{"compound": "gaseous propene", "system": "C atom (bonded to H and 2 C), isolated molecule", "method": "PBEsol ΔSCF on r2SCAN+rVV10 geometries", "core-level C 1s binding energy (from the vacuum level, calibrated to one measured line) [eV]": 290.86, "core-level C 1s binding-energy shift (relative to C bonded to 4 H in gaseous CH4) [eV]": 0.02}
{"compound": "2H-tungsten(IV) selenide", "space_group": "P6_3/mmc", "system": "Fe-for-W substitution (Fe_W)", "method": "DD-RSH-CAM", "remark": "a less sure level; less sure for a partly filled d or f shell; this method missed its lab check", "transition level above valence band (0/-1) [eV]": 0.66, "transition level below conduction band (0/-1) [eV]": 0.85, "transition level above valence band (-1/-2) [eV]": 1.13, "transition level below conduction band (-1/-2) [eV]": 0.38}
{"compound": "H-passivated Si(001)-(2×1) with rebonded SB step edges", "system": "reaction AsH3(g) + H* → AsH2* + H2(g) (exchange with a surface group; the two bonds swap partners) at a surface Si atom that is rebonded to a step, 4.73 nm² cell", "method": "r2SCAN+rVV10", "remark": "not checked against measurements; a lower path may exist", "activation barrier (from the adsorbed state) [eV]": 2.10, "transition-state energy (relative to the separated reactants) [eV]": 1.85, "reverse barrier (from the adsorbed products) [eV]": 2.28, "overall barrier (largest rise from any state to a later one, desorption included) [eV]": 2.10}
{"compound": "amorphous SiOCN network in which 11% of the atoms are hydrogen (simulation cell Si40O40N18C10H14)", "system": "one He atom, at one cell's lowest site, centred 2.88 Å from the nearest atom of the undisturbed glass, closest contact He to H 2.87 Å", "method": "r2SCAN+rVV10", "remark": "not checked against measurements; the glass is a bond-switching model", "solution energy (from the free gas, negative if bound) [eV]": -0.04, "zero-point correction to the solution energy [eV]": 0.01}
{"compound": "amorphous InGaZnO4 (cooled at 270 K/ps)", "system": "O atom (bonded to 3 Ga; to 3 Ga and 1 Zn without the defect; 3.64 Å from the defect) at an O vacancy holding two H (charge 0; as two H on metals; the missing O was bonded to 2 Ga and 1 Zn; nearest metals Zn at 1.8 Å, Ga at 2.0 Å, Ga at 2.2 Å, In at 3.6 Å and Zn at 3.7 Å)", "method": "r2SCAN", "remark": "such values missed their lab check; a learned potential made the glass; includes a lasting rearrangement of the glass", "quadrupole coupling C_Q of ¹⁷O [MHz]": -4.92, "field-gradient asymmetry η": 0.58}
{"compound": "reaction IrOBr(g) + e⁻ → IrO⁺(g) + Br(g) + 2e⁻", "method": "CCSD(T)//ωB97X-D3(BJ)", "remark": "not checked against measurements; some of this molecule's thresholds have a large triples correction; spin-contaminated", "thermochemical threshold energy at 0 K [eV]": 12.97}
{"compound": "amorphous Ta2O5 with 4.7 OH per nm²", "system": "reaction O-H* + Hf(NMe2)4 → O-Hf(NMe2)3* + HNMe2 (Hf(NMe2)4 = tetrakis(dimethylamido)hafnium) at a full inhibitor layer of bis(dimethylamino)dimethylsilane (bound by SiMe2(NMe2)2 + H* → SiC4H12N* + C2H7N; 3.1 per nm²), less one molecule per cell,, 1.27 nm² cell, gas at 10 Pa", "method": "transition-state theory on optB88-vdW//r2SCAN+rVV10", "remark": "not checked against measurements; from a constrained structure, not a true saddle; one patch of a glass that a learned potential made; the slab has a lower form; with estimated vibrations", "Arrhenius activation energy of the reaction from the adsorbed state (250 °C) [eV]": 0.38, "log10 of the rate constant of the reaction from the adsorbed state in s⁻¹ (250 °C)": 4.8, "log10 of the reverse rate constant in s⁻¹ (250 °C)": 6.3, "log10 of the reaction probability per collision (250 °C)": -4.6}
{"compound": "Pt(NH3)4²⁺ (aq)", "system": "square planar, singlet", "method": "B3LYP-D4/C-PCM with no outer waters", "N-H bond length of the most positive H [Å]": 1.027, "zero-point energy [kJ/mol]": 415.6, "harmonic wavenumber of the symmetric stretch of the bonds to Pt [cm-1]": 526, "coordination number of Pt": 4}
{"compound": "reaction Al(N(CH3)2)I2* → AlI2* + N(CH3)2* on Al-terminated θ-CuAl2(001)", "method": "optB88-vdW//rev-vdW-DF2", "remark": "this method puts whole depositions too far uphill", "reaction energy (each species adsorbed separately) [eV]": 0.29}
{"compound": "an isolated pair of neutral S and Rb atoms", "system": "lowest electronic state found, spin-unrestricted", "method": "scalar-relativistic r2SCAN", "net number of unpaired spins (1.8 Å apart)": 1, "net number of unpaired spins (2 Å apart)": 1, "net number of unpaired spins (2.2 Å apart)": 1, "net number of unpaired spins (2.4 Å apart)": 1}
{"compound": "gaseous VO(OH)⁻", "system": "anion of: hydroxooxovanadium", "method": "ωB97M-V//ωB97X-D3(BJ)", "ground-state spin multiplicity": 4}
{"compound": "atomic Br adsorbed on Ru(0001), with a quarter layer of O in hcp hollows (2×2)", "system": "coverage 0.99 per nm²", "method": "r2SCAN+rVV10", "remark": "not checked against measurements", "adsorption energy (negative if bound) [eV]": -3.33, "adsorption energy (against half a free Br2 molecule) [eV]": -2.16}